DFT results

Crystal	Symmetry	System	Theory	Computed bandgap energy [eV]
InBi2S4I	C2/m, no. 12	+3% biaxial strain in the (001) plane, other dimensions held	WC	1.00